First-principles data

[r²SCAN+rVV10] La2O3–PbO–HfO2–Bi2O3 glass (36.8 mol% La2O3, 27.9 mol% PbO, 25 mol% HfO2, 10.3 mol% Bi2O3) (remark: a learned potential made the glass; this method failed its lab check; its conductivities tend to be low): Allen-Feldman thermal conductivity at room temperature = 0.593 W/m·K, heat diffusivity at room temperature = 0.290 mm²/s
[r²SCAN+rVV10] HfO2–Al2O3–ZrO2 glass (83.2 mol% HfO2, 8.1 mol% Al2O3, 8.6 mol% ZrO2) (remark: a learned potential made the glass; this method failed its lab check; its conductivities tend to be low): Allen-Feldman thermal conductivity at room temperature = 0.860 W/m·K, heat diffusivity at room temperature = 0.336 mm²/s
[r²SCAN+rVV10] amorphous Ta74La19Si7 oxide (remark: a learned potential made the glass; this method failed its lab check; its conductivities tend to be low): Allen-Feldman thermal conductivity at room temperature = 0.657 W/m·K, heat diffusivity at room temperature = 0.297 mm²/s
[r²SCAN+rVV10] In2O3–SiO2–SnO2 glass (72.4 mol% In2O3, 17.2 mol% SiO2, 10.3 mol% SnO2) (remark: a learned potential made the glass; this method failed its lab check; its conductivities tend to be low): Allen-Feldman thermal conductivity at room temperature = 0.733 W/m·K, heat diffusivity at room temperature = 0.303 mm²/s
[r²SCAN+rVV10] Si15Sb15Se70 glass (at.%) (remark: a learned potential made the glass; this method failed its lab check; its conductivities tend to be low): Allen-Feldman thermal conductivity at room temperature = 0.131 W/m·K, heat diffusivity at room temperature = 0.106 mm²/s
[r²SCAN+rVV10] ZnO–In2O3–Al2O3 glass (65.8 mol% ZnO, 26.2 mol% In2O3, 8.1 mol% Al2O3) (remark: a learned potential made the glass; this method failed its lab check; its conductivities tend to be low): Allen-Feldman thermal conductivity at room temperature = 0.731 W/m·K, heat diffusivity at room temperature = 0.287 mm²/s
[r²SCAN+rVV10] amorphous Sn47Zn30Zr23 oxide (remark: a learned potential made the glass; this method failed its lab check; its conductivities tend to be low): Allen-Feldman thermal conductivity at room temperature = 0.885 W/m·K, heat diffusivity at room temperature = 0.346 mm²/s
[r²SCAN+rVV10] Al2O3–Y2O3 glass (77 mol% Al2O3, 23 mol% Y2O3) (remark: a learned potential made the glass; this method failed its lab check; its conductivities tend to be low): Allen-Feldman thermal conductivity at room temperature = 1.16 W/m·K, heat diffusivity at room temperature = 0.491 mm²/s
[r²SCAN+rVV10] In14As5Te9Se72 glass (at.%) (remark: a learned potential made the glass; this method failed its lab check; its conductivities tend to be low): Allen-Feldman thermal conductivity at room temperature = 0.156 W/m·K, heat diffusivity at room temperature = 0.116 mm²/s
[r²SCAN+rVV10] TiO2–Bi2O3 glass (67.5 mol% TiO2, 32.5 mol% Bi2O3) (remark: a learned potential made the glass; this method failed its lab check; its conductivities tend to be low): Allen-Feldman thermal conductivity at room temperature = 0.730 W/m·K, heat diffusivity at room temperature = 0.315 mm²/s
[r²SCAN+rVV10] TiO2–Bi2O3 glass (70.1 mol% TiO2, 29.9 mol% Bi2O3) (remark: a learned potential made the glass; this method failed its lab check; its conductivities tend to be low): Allen-Feldman thermal conductivity at room temperature = 0.736 W/m·K, heat diffusivity at room temperature = 0.318 mm²/s
[r²SCAN+rVV10] Hf0.61La0.39O0.92N0.59 glass (remark: a learned potential made the glass; this method failed its lab check; its conductivities tend to be low): Allen-Feldman thermal conductivity at room temperature = 0.744 W/m·K, heat diffusivity at room temperature = 0.337 mm²/s